Computed values

Au2SrBaP2 in Pmm2, no. 25, 2 + 2 superlattice by DFT-HSE06 => theoretical band gap 0.00 eV
BiScBa2N6 in P4/mmm, no. 123, 1 + 1 superlattice by DFT-HSE06 => density of states within about 0.4 eV of the Fermi level 0.788 states/eV per atom
AgPO2 in Pm, no. 6 by PBEsol0 => theoretical band gap 2.81 eV
CoCuAuNi2 in Pmn21, 2 + 2 superlattice by DFT-PBEsol => net moment 0.49 μB per atom
TaW in Pm-3m by DFT-r2SCAN => volume 16.9 Å³ per atom
Ag3Cu2Sc in Imm2, no. 44 by MS-PBEl (remark: doubtful: it includes the strain energy of another functional's geometry) => energy of formation -0.14 eV per atom
Ni4ZrMg in F-43m, no. 216 by DFT-r2SCAN => density of states within about 0.4 eV of the Fermi level 0.686 states/eV per atom, shear modulus (Hill average) 77.35 GPa, Young's modulus (Hill average) 200.9 GPa, elastic constant C11 243.9 GPa, elastic constant C12 127.4 GPa, elastic constant C44 93.55 GPa
Mo3Ta in Fm-3m, no. 225 by DFT-r2SCAN => lattice constant a 6.365 Å, density 12.07 g/cm³, mean distance to the nearest neighbour 2.756 Å, mean distance from Mo to its 8 nearest neighbours 2.756 Å
CuBa2LiO4 in P4/mmm, no. 123 by SevenNet-l3i5 (machine-learned potential) => volume 15.9 Å³ per atom
Mo6MgCd in Pm-3, 1 + 1 superlattice by DFT-PBEsol => energy of formation 0.28 eV per atom
GaHf4Ge in P4/nbm, no. 125, 1 + 1 superlattice by DFT-r2SCAN => energy of formation -0.61 eV per atom
LuY in P-6m2, no. 187, 1 + 1 superlattice by DFT-PBEsol => volume 29.5 Å³ per atom
Co4CuAg in P4/mmm, 1 + 1 superlattice by DFT-PBEsol => density of states within about 0.4 eV of the Fermi level 0.927 states/eV per atom, spin polarisation near the Fermi level -58.05 %, largest spin moment on one atom 1.586 μB, magnetocrystalline anisotropy (positive for an easy axis) -0.058 meV/atom, magnetocrystalline anisotropy per volume (positive for an easy axis) -0.803 MJ/m³, orbital moment of the most magnetic element 0.061 μB
Ca2PN3 in Cmc2_1, no. 36 by DFT-r2SCAN => hole mass (harmonic mean over directions) 1.691 m_e, median energy of the optical transitions 8.237 eV
BaSr2TeS2 in Cc by vdW-DF-cx => theoretical band gap 2.11 eV
Pb2Ca2AsP in P4mm, no. 99 by DFT (LDA) => elastic constant C33 85.64 GPa, elastic constant C44 21.32 GPa, highest zone-centre vibration of the computed cell 313.2 cm⁻¹, Poisson's ratio (Hill average) 0.266, longitudinal speed of sound in a polycrystal 3.617 km/s, transverse speed of sound in a polycrystal 2.043 km/s
ScRbSeS in Pm, no. 6, 1 + 1 superlattice by DFT-PBEsol => volume 25.1 Å³ per atom
Mg2TaPt3 in P4/mmm by DFT-r2SCAN => density 14.34 g/cm³, mean distance to the nearest neighbour 2.764 Å, mean distance from Pt to its 12 nearest neighbours 2.816 Å
Ni3Co3Ir2 in Pmn2_1, no. 31, 2 + 2 superlattice by HSE12s => density of states within about 0.4 eV of the Fermi level 0.269 states/eV per atom, spin polarisation near the Fermi level 7.23 %, largest spin moment on one atom 2.391 μB
Ni3Co2Fe3Mo2 in Pc, no. 7, 2 + 2 superlattice by DFT-PBEsol => energy of formation 0.01 eV per atom
Na2K2PoTe in P4/nmm, no. 129, 2 + 2 superlattice by DFT-HSE06 => onset of strong absorption (10 per μm) 3.482 eV, reflectance at 589 nm 15.46 %, refractive index at 589 nm 2.296, extinction coefficient at 589 nm 0.004, refractive index at 193 nm 1.448, extinction coefficient at 193 nm 1.732
ZnNi2Fe2Ta in P-4m2, no. 115, 2 + 2 superlattice by DFT-r2SCAN (remark: doubtful) => energy of formation -0.07 eV per atom
MgSiAsP in I2_12_12_1, no. 24, 1 + 1 superlattice by DFT-PBEsol => transverse speed of sound in a polycrystal 3.136 km/s, elastic Debye temperature 372.9 K
Sr2MgZnP2F2 in P-4m2, 1 + 1 superlattice by DFT-PBEsol => onset of strong absorption (10 per μm) 2.864 eV, reflectance at 589 nm 26.21 %, refractive index at 589 nm 3.094, extinction coefficient at 589 nm 0.106, refractive index at 193 nm 0.887, extinction coefficient at 193 nm 1.989
ZrSeHI, atomically thin sheet by DFT-r2SCAN (remark: doubtful) => ionization potential 4.69 eV
palladium (Pd) in Im-3m, no. 229 by DFT (LDA) => density of states within about 0.4 eV of the Fermi level 1.183 states/eV per atom
Sn2Ti3Zr3 in P-6m2, no. 187, 1 + 1 superlattice by SCAN => volume 20.1 Å³ per atom
Al3FeLa in Pm-3m, no. 221 by revTPSS => density of states within about 0.4 eV of the Fermi level 0.361 states/eV per atom
Cu6InSn in P4/nmm, 2 + 2 superlattice by DFT-HSE06 => theoretical band gap 0.00 eV
CrB-type YGe in Cmcm by vdW-DF-C09 => density of states within about 0.4 eV of the Fermi level 0.525 states/eV per atom
Al2PtPdLaAg in P2/c, no. 13, 2 + 2 superlattice by DFT-HSE06 => density of states within about 0.4 eV of the Fermi level 0.439 states/eV per atom
AlRbAsH in R3m, no. 160 by PET-MAD-S 1.6+D3(BJ) (machine-learned potential) => volume 22.7 Å³ per atom